Task: estimate the r2SCAN molecular dynamics result for the recoil ejection of F from the surface of dimerized Si(100) (2×1) with a single F chemisorbed on every dimer atom (kick 25° from the outward normal at a random open azimuth to the F atom, which has 1 F-Si bond to the surface and is outermost, 1.18 nm² cell at 0 K, one trajectory after a recoil of 7.344 eV).
Answer: attractive force drawing F back to the surface after 7.65 fs 4.11 eV/Å, attractive force drawing F back to the surface after 15.52 fs 3.19 eV/Å, attractive force drawing F back to the surface after 27.09 fs 1.77 eV/Å and attractive force drawing F back to the surface after 44.11 fs 0.72 eV/Å